[r2SCAN] Ba2Pd3InGa4 (P-4m2): ε″ (interband, 0.5 eV) = 92, ε″ (interband, 0.75 eV) = 49, ε″ (interband, 1 eV) = 37, ε″ (interband, 1.25 eV) = 25, ε″ (interband, 1.5 eV) = 21, ε″ (interband, 2 eV) = 15
[r2SCAN] LaIr3Si2 (Imma): ε″ (interband, 3 eV) = 13, ε″ (interband, 5 eV) = 9.0